ordered V2Al0.5Ga0.5 in Cmmm, #65 by r²SCAN → lattice parameter along the a axis 4.411 Å, cell parameter along the b axis 8.561 Å, lattice parameter c 4.409 Å, density ρ 5.993 g/cm^3, mean distance to the closest neighbouring atom 2.564 Å
Cd2Sn3S3Se2 in R-3m, #166 by MACE-MPA-0 (machine-learned potential) → elastic constant C44 23.76 GPa, ν (Hill average) 0.355, vL (polycrystal) 3.821 km s⁻¹, speed of sound (shear waves, polycrystal) 1.810 km s⁻¹, Debye temperature from elastic constants 208.8 K
TiAl7 in Fm-3m, #225, (001) plane strained biaxially by +1% by PBEsol → density of states within about 0.2 eV of the Fermi energy 0.656 states/eV per atom, strain-induced change in total energy 1.386 meV atom⁻¹, average in-plane stress (tensile positive) 1.416 GPa
Hf3TaAl2C2 in P-3m1, #164, P-3m1 configuration, 17% heteroatomic pairs by LAK (remark: doubtful: it includes the strain energy of another functional's geometry) → ΔE vs. P3m1 order 0.151 meV atom⁻¹